Compound  Case  Functional  Remark  Nitrogen–carbon bond length [Å]  Nitrogen–molybdenum bond length [Å]  Δz above the uppermost heavy atom of the adsorbate-free surface [Å]
amorphous SiO2 with 4.1 OH per nm²  N atom (in C8H18MoN2; bonded to C and Mo; one of 2 alike) of the adsorbed product of the step O-H* + O-Mo(NtBu)2(NMe2)* → (O)2Mo(NtBu)2* + HNMe2 (earlier: Mo(NtBu)2(NMe2)2 binds at O-H and loses NMe2 as HNMe2), coverage 0.69 per nm²  r²SCAN+rVV10  one small patch, and a learned potential made the glass; the surface is metastable, as it has a lower form; the product may have lower forms  1.45  1.74  -0.5